Compound & Symmetry & Case & Theory & Remark & Result \\
\hline
orthorhombic BiInO₃ & Pnma, no. 62 & holes & HSE06+SOC & - & Seebeck coefficient at 900 K (doping 1e+18 per cm³) 811 μV/K; Seebeck coefficient at 900 K (doping 1e+19 per cm³) 613 μV/K; Seebeck coefficient at 900 K (doping 1e+20 per cm³) 415 μV/K; Seebeck coefficient at 900 K (doping 1e+21 per cm³) 219 μV/K \\
tetragonal Cl₅CsPb₂ & - & - & r²SCAN+rVV10 & - & formation energy -1.7 eV per atom \\
orthorhombic GaO₃Pr & Pnma, no. 62 & - & DFT (r2SCAN) & - & mean phonon frequency (Pr) 138 cm-1; mean phonon frequency (Ga) 242 cm-1; mean phonon frequency (O) 415 cm-1 \\
monoclinic CuLaSSe & P2₁/c, no. 14 & at 300 kelvin & DFT (r2SCAN) & - & lattice thermal conductivity (a) 1.2 W/(m K); lattice thermal conductivity (b) 1.7 W/(m K); lattice thermal conductivity (c) 1.4 W/(m K) \\
BaI2 & P-62m & - & r²SCAN and r²SCAN+rVV10 & signs depend on the cell's orientation & electrons' part of the Pockels coefficient (r11) 0.27 pm/V \\
rhombohedral Ag₃NO₃Se & R3c, no. 161 & Ag(3d5/2) photoemission peak & hybrid DFT (HSE06) & - & binding energy from the valence band top 364.78 eV \\
tetragonal AsTa & I4₁md, no. 109 & at 300 kelvin & DFT (r2SCAN) & - & median free path (heat carriers) 140 nm; median speed (heat carriers) 2.7 km/s; median lifetime (heat carriers) 51 ps \\
BaCuScTe3 & Cmcm & holes & HSE06+SOC & - & highest power factor over relaxation time (with a coefficient of at least 100 microvolt per K, 300 K) 2.3 ×10¹⁰ W/(m K² s); highest power factor over relaxation time (with a coefficient of at least 100 microvolt per K, 600 K) 10 ×10¹⁰ W/(m K² s) \\
monoclinic Nb₂O₈ZnZr & P2, no. 3 & holes & HSE06+SOC & - & Seebeck coefficient at 600 K (doping 1e+18 per cm³) 789 μV/K; Seebeck coefficient at 600 K (doping 1e+19 per cm³) 591 μV/K; Seebeck coefficient at 600 K (doping 1e+20 per cm³) 393 μV/K; Seebeck coefficient at 600 K (doping 1e+21 per cm³) 198 μV/K \\
monoclinic Bi₂MnNiO₆ & C2/c, no. 15 & - & r²SCAN+U & - & rms displacement along one axis at 0 K (Bi) 0.032 Å; rms displacement along one axis at 0 K (Ni) 0.038 Å; rms displacement along one axis at 0 K (Mn) 0.034 Å; rms displacement along one axis at 0 K (O) 0.057 Å \\
monoclinic HLi₃O₄Te & P2₁/m, no. 11 & - & r²SCAN and r²SCAN+rVV10 & - & highest polar longitudinal frequency 3783 cm-1 \\
fluorite O₂Zr & - & CB electrons & HSE06+SOC & - & Seebeck coefficient at 600 K (doping 1e+18 per cm³) -645 μV/K; Seebeck coefficient at 600 K (doping 1e+19 per cm³) -447 μV/K; Seebeck coefficient at 600 K (doping 1e+20 per cm³) -254 μV/K; Seebeck coefficient at 600 K (doping 1e+21 per cm³) -103 μV/K \\